First-principles data

amorphous 3:2:1 indium-gallium-zinc oxide, O atom (bonded to 1 In, 1 Ga and 1 Zn; 3.33 Å from the defect) at an O vacancy holding one H (charge -1; as H on metal; the missing O was bonded to 1 In, 2 Ga and 1 Zn; nearest metals Ga at 1.8 Å, Ga at 2.2 Å, In at 2.5 Å, Ga at 3.0 Å and Zn at 3.2 Å) by DFT (r2SCAN) (remark: not checked against measurements; a learned potential made the glass; it may ionize in a larger cell; metals trap two of the electrons, and in HSE06 such forms are almost never as stable as charge +1; includes a lasting rearrangement of the glass; without the cell's charged background, about 0.2 eV higher per unit of positive charge; with the core hole its sign may differ) => initial-state contribution to the O 1s binding energy shift from the average over O atoms in the defect-free film -0.39 eV, O 1s binding energy shift without final-state effects, relative to the same atom in the absence of the defect -0.02 eV